tungstenite (tungsten disulfide) (#194), C_S defect, 2H polytype, at the measured lattice, charge -1, C3v symmetry by r2SCAN -> mean separation of the defect's carbon atom from 3 neighbouring tungsten atoms 2.047 angstrom, net integrated spin magnetization 1 μB